LDA gives La-doped wurtzite GaN with La on 16.7% of cation sites ((0001) film, equibiaxial strain +2%, one SQS realization, cell contents Ga40La8N48) (remark: not checked against measurements) a static dielectric constant perpendicular to c at fixed strain of 13.65 and a static dielectric constant along c at fixed strain of 15.25. r2SCAN gives Gd-doped wurtzite Ga0.75Sc0.25N with Gd on 16.7% of cation sites (fully relaxed, single Ga28Sc12Gd8N48 SQS) (remark: not checked against measurements) a static dielectric constant perpendicular to c at fixed strain of 11.74 and a static dielectric constant along c at fixed strain of 15.47. PBEsol gives wurtzite-type AlN with calcium substituted on 12.5% and titanium on 12.5% of the cation sites (fully relaxed, single Al36Ca6Ti6N48 SQS) a static dielectric constant perpendicular to c at fixed strain of 10.28 and a static dielectric constant along c at fixed strain of 12.51. LDA gives wurtzite-type AlN with magnesium substituted on 8.33% and zirconium on 8.33% of the cation sites ((0001) film, equibiaxial strain +3%, one SQS realization, cell contents Al40Mg4Zr4N48) (remark: not checked against measurements) a static dielectric constant perpendicular to c at fixed strain of 9.45 and a static dielectric constant along c at fixed strain of 13.31. r2SCAN predicts that Lu-doped wurtzite AlN with Lu on 16.7% of cation sites ((0001) film, equibiaxial strain -2%, one SQS realization, cell contents Al40Lu8N48) (remark: not checked against measurements) has a static dielectric constant perpendicular to c at fixed strain of 8.39 and a static dielectric constant along c at fixed strain of 10.09. r2SCAN+rVV10 gives wurtzite-type AlN with calcium substituted on 25% and germanium on 25% of the cation sites (fully relaxed, single Al24Ca12Ge12N48 SQS) a static dielectric constant perpendicular to c at fixed strain of 10.26 and a static dielectric constant along c at fixed strain of 11.33. PBEsol gives La-doped wurtzite GaN with La on 33.3% of cation sites ((0001) film, equibiaxial strain +3%, one SQS realization, cell contents Ga32La16N48) (remark: not checked against measurements) a static dielectric constant perpendicular to c at fixed strain of 19.18 and a static dielectric constant along c at fixed strain of 22.24. LDA predicts that wurtzite-type AlN with gallium substituted on 4.17% and yttrium on 4.17% of the cation sites (fully relaxed, single Al44Ga2Y2N48 SQS) has a static dielectric constant perpendicular to c at fixed strain of 8.50 and a static dielectric constant along c at fixed strain of 10.06. r2SCAN predicts that Mg/O co-substituted wurtzite Al0.67Sc0.33N (2.08% of cation sites Mg, 2.08% of anion sites O) (fully relaxed, single Al31Sc16MgN47O SQS) has a static dielectric constant perpendicular to c at fixed strain of 9.42 and a static dielectric constant along c at fixed strain of 12.99. PBEsol gives Yb-doped wurtzite AlN with Yb on 25% of cation sites (fully relaxed, single Al36Yb12N48 SQS) a static dielectric constant perpendicular to c at fixed strain of 9.63 and a static dielectric constant along c at fixed strain of 12.38. PBEsol gives wurtzite GaN with Sc on 8.33% of the cation sites ((0001) film at -2% biaxial strain, one quasi-random Ga44Sc4N48 cell) (remark: not checked against measurements) a static dielectric constant perpendicular to c at fixed strain of 9.95 and a static dielectric constant along c at fixed strain of 11.32. LDA predicts that Sb-doped wurtzite GaN with Sb on 25% of cation sites (fully relaxed, single Ga36Sb12N48 SQS) (remark: not checked against measurements; the gap is narrow, which makes responses unsure) has a static dielectric constant perpendicular to c at fixed strain of 23.10 and a static dielectric constant along c at fixed strain of 20.25.